crystal & symmetry & system & theory & result & observed \\
\hline
monoclinic LaPO$_{4}$ & - & - & r2SCAN meta-GGA & density 5.03 g/cm³; energy above competing phases -179 meV/atom; cohesive energy 6.41 eV/atom & density = 5.08 g/cm³ (monazite, calculated from cell) \\
PbLaO & P4/nmm & (102) surface & r2SCAN meta-GGA & work function 3.0 eV & - \\
Zn$_{4}$Mg$_{13}$Sr$_{2}$ & C2/m & - & r2SCAN+rVV10 & mean surface energy of the equilibrium shape 0.876 J/m²; share of the equilibrium shape on its main form of face 16 %; flatness of the equilibrium shape 1.01; elongation of the equilibrium shape 1.05; sphericity of the equilibrium shape 0.96; formation energy of a 5 nm particle 0.063 eV per atom & - \\
Hf$_{3}$GeO$_{8}$ & I$\bar{4}$2m & - & derived from a search for surface states (r2SCAN) & share of the crystal's semilocal gap that the face keeps 85 % & - \\
ordered YSe$_{0.75}$S$_{0.25}$ & R$\bar{3}$m & - & r2SCAN meta-GGA & energy of formation -2.1 eV/atom & - \\
Cu$_{4}$TlS$_{3}$ & P4/mmm & - & r2SCAN meta-GGA & net moment 0.0 μB/atom & - \\
Tb2PdO4 (terbium palladium oxide) & #64 & element: O & r2SCAN, initial state alone & mean initial-state estimate of the O 1s binding energy 527.21 eV; range of the initial-state estimates of O 1s over the sites 1.45 eV & - \\
WFe$_{2}$O$_{6}$ (010) surface & Pbcn & - & r2SCAN meta-GGA & adsorption energy of H on an anion -0.72 eV & - \\
NaZn2F5 & Cmcm & (100) surface & r2SCAN+rVV10 & surface energy 0.6 J/m2 & - \\
In4As3Te & I-42m & - & r2SCAN+rVV10 & elongation of the equilibrium shape 1.12; flatness of the equilibrium shape 1; share of the equilibrium shape on its main form of face 37 %; mean surface energy of the equilibrium shape 0.43 J/m²; formation energy of a 5 nm particle -0.165 eV per atom; sphericity of the equilibrium shape 0.94 & - \\
NaPO2NH & R-3 & - & r2SCAN meta-GGA & volume 11 Å³/atom & - \\
Pb$_{2}$PdZr$_{6}$ & P$\bar{6}$2m & - & r2SCAN meta-GGA & volume 23 Å³/atom & - \\